DFT results

Q: What does r²SCAN give for intermetallic Ni3Pt [C2/m]?
A: The elastic constant (C44) is 127 GPa, the elastic constant (C55) is 101 GPa, the elastic constant (C66) is 83.9 GPa, the elastic constant (C15) is 5.8 GPa, the elastic constant (C25) is 24.6 GPa and the elastic constant (C35) is -46.2 GPa.

Task: estimate the r²SCAN result for K2EuNb5O15 (potassium europium niobium oxide) [Pbam].
Answer: elastic constant (C44) 71.3 GPa, elastic constant (C55) 69.9 GPa and elastic constant (C66) 89.1 GPa